First-principles data

Ca2Ge4Se3S3 in P2/m by HSE → E<sub>form</sub> -0.8 eV/atom
ZrPt<sub>3</sub>Ge<sub>2</sub>Si<sub>2</sub> in Pm, no. 6 by r2SCAN+rVV10 → E<sub>form</sub> -0.5 eV/atom
Sc<sub>3</sub>Se<sub>2</sub>S<sub>2</sub> in C2/m, no. 12 by r²SCAN → E<sub>form</sub> -2.1 eV/atom
RbGaAsH in P63mc by r²SCAN → E<sub>form</sub> -0.5 eV/atom